DFT results

1. initially bare Si(100), with buckled dimers (p(2×2)), after adding 13.5 F per nm², one impact of a neutral 25 eV Ar atom, incident along the normal, aimed at a point 0.1 Å from the highest Si atom, on a line that passes 1.30 Å from F 0.8 Å above the top and 1.50 Å from F 0.6 Å above the top, slab at 0 K: r²SCAN molecular dynamics (remark: not checked against measurements; one trajectory, not a mean) final translational energy E_f of scattered Ar 2.20 eV, energy ratio E1/E0 of the scattered Ar projectile 8.8 %, exit angle of the scattered Ar from the surface normal 23 degrees, change in flight direction of the Ar projectile on reflection 157 degrees, kinetic energy of the SiF2 ejected from the front 2.43 eV, exit angle of the SiF2 ejected from the front (from the normal) 18 degrees